{"formula": "CsMn₂O₄", "sg": "I4̄", "xc": "r2SCAN+U", "theoretical density [g/cc]": 3.53, "formation energy with respect to competing phases [meV per atom]": 244}
{"formula": "VF₂ (vanadium(II) fluoride)", "sg": "Pa3̄", "measured": "VF2 (P42/mnm): density = 3.96 g/cm³ (293 K)", "xc": "r2SCAN+U+rVV10", "theoretical density [g/cc]": 4.39, "formation energy with respect to competing phases [meV per atom]": -140}